Computed values

formula  space group  method  computed energy band gap [eV]
Ti4V2Si3C3  C2/c  DFT (r2SCAN)  0.00
KIBr  I4/mmm  r2SCAN+rVV10  1.94
CsPa2F11  Ibam, no. 72  DFT (r2SCAN)  4.82
C22H24N2O8  P-1  hybrid DFT (HSE06)  2.68